* Co/Cu(110) (single adatom, 1.5% biaxial compression): transition-state theory on RPBE with r²SCAN+rVV10's prefactor (remark: not checked against measurements) Γ_hop per path in the second easiest direction at 25 °C 1.3e-09 s⁻¹, Γ_hop per path in the second easiest direction at 100 °C 2.8e-05 s⁻¹, Γ_hop per path in the second easiest direction at 250 °C 2.4 s⁻¹, Γ_hop per path in the second easiest direction at 400 °C 1300 s⁻¹